Formula; Symmetry; Method; Formation energy per atom [eV atom⁻¹]; experimental value
Mg2Cd2S3Se; P3m1, #156; DFT (PBEsol); -0.99; -
NaLiNb2O6; R3, #146; DFT (PBEsol); -2.59; -
Au10InBi; C2, #5; PET-OMat-S (machine-learned potential); -0.04; -
CoTe; P63/mmc; DFT (PBE); 0.03; formation enthalpy = -37.6 kJ/mol, or -0.195 eV/atom (NiAs type, 298 K)